Calculated properties

Crystal  Space group  System  Functional  Oxygen vacancy energy E$_{vac}$ with the random-phase approximation (RPA) correction [eV]
monoclinic BiW$_{2}$O$_{6}$  C2/c  neutral O vacancy  r2SCAN with the RPA's correction  4.17
tetragonal tricadmium silicate  P4/nmm  neutral O vacancy  r2SCAN with the RPA's correction  3.11
cubic perovskite barium stannate  -  neutral O vacancy  r2SCAN with the RPA's correction  4.73
monoclinic PbSn$_{3}$O$_{8}$  P2/m  neutral O vacancy  r2SCAN+rVV10 with the RPA's correction  3.27
rhombohedral La$_{4}$Ti$_{3}$O$_{12}$  R-3  neutral O vacancy  r2SCAN with the RPA's correction  6.27
InAl(BO3)2  R-3  neutral O vacancy  r2SCAN with the RPA's correction  6.36
rhombohedral MgSn(BO$_{3}$)$_{2}$  R-3  neutral O vacancy  r2SCAN with the RPA's correction  5.88
Ba2MgMoO6  Fm-3m  neutral O vacancy  r2SCAN with the RPA's correction  4.97